DFT results

At the rev-vdW-DF2 level, a 2-atom Ni cluster on β-Si3N4(10-10) with 4.5 NH2 and 4.5 NH per nm² (lowest form found, unreacted with the surface) (remark: the same calculation in r2SCAN+rVV10 missed its lab check; may include a change of the surface itself; an atom lies within the surface; a lower flat form between the capping groups may have been missed; rests on an intact structure that is metastable against reacting with the surface; the program warned about an electronic state) shows an E_b = (E_slab + n E_atom − E_cluster/slab)/n of 2.42 eV.

According to HSE06-D3(BJ) on r2SCAN+rVV10 geometries, a bilayer of GaSe-type GaInS2 (S-In-Ga-S from the bottom) on SnSe2 in AbC CaaC stacking (bottom-up stacking notation, uppercase anions, strained into a commensurate 1×1 cell) (remark: not checked against measurements; sensitive to the layer spacing, which this method didn't relax) has an energy relative to AbC AbbA stacking of 115.50 meV per unit cell.

At the RPBE//rev-vdW-DF2 level, the reaction CH₃OH* → CH₃* + OH* on Ru(0001) precovered with 2.5 acac per nm² (1.59 nm² cell, acac: acetylacetonate) (remark: the barrier may be too high, as the path starts above the reactants' lowest state; the barrier may be too low, as DFT didn't follow the whole path; the reactant is unbound in this method, so this means little) shows an E_a from the adsorbed reactant of 1.08 eV.

At the r²SCAN level, a self-supporting film (orientation (111), thickness 0.35 nm) of purple gold (AuAl₂) [Fm-3m, No. 225] (3 atomic layers thick, terminated on each side by Al 0.87 Å above the next Au plane before relaxation, current in the [10-1] direction at 300 K) (remark: not checked against measurements) shows a G_ball/W of 4.61 G₀/nm, an area-normalized ballistic conductance of 1.03 ×10¹⁵ S/m², an area-normalized ballistic conductance relative to bulk of 1.45 and a σ/σ_bulk in the constant relaxation time approximation with τ = τ_bulk of 1.35.

According to ωB97M(2) with measured sublimation enthalpies and rev-vdW-DF2's formation energy of the solid, the reaction 2 Ni(iPr-dad)2(g) + 3/2 [Al(N(CH3)2)3]2(g) → Ni2Al3(s) + 9 CH3NCH2(g) + 8 CH3CCH(g) + 8 HCN(g) + 33/2 H2(g) (iPr-dad: 1,4-diisopropyl-1,4-diazabutadiene) (remark: the same calculation in ωB97M-V missed its lab check) has a Δ_rH(298 K) of 39.77 eV.

According to rev-vdW-DF2//r2SCAN+rVV10, dicobalt hexacarbonyl tert-butylacetylene adsorbed on bare In0.5Ga0.5As(110) (undissociated, 0.51 molecules/nm²) (remark: the same calculation in r2SCAN+rVV10 missed its lab check; the alloy is an ordered stand-in) has an E_slab+ads − E_slab − E_ads,free of -0.61 eV.

At the RPBE on rescaled r2SCAN geometries level, tantalum monocarbide (TaC) [Fm-3m, No. 225] (remark: not checked against measurements) shows a bulk Sharvin conductance per unit area in the [1-10] direction at room temperature of 1.06 ×10¹⁵ S/m².

According to HSE06 (relaxed in HSE06), hydrogen interstitial (H_i) in a-In-Ga-Sn-O with In:Ga:Sn = 1:1:1 (average over sites) (remark: a learned potential made the glass; not checked against measurements; leaves out levels buried in the valence band, so may be too shallow; some of its traps are shallow in r2SCAN, and may ionise in a larger cell) has a filled Kohn-Sham defect level relative to the conduction band minimum, charge -1, as a hydroxyl beside two trapped electrons of -1.04 eV.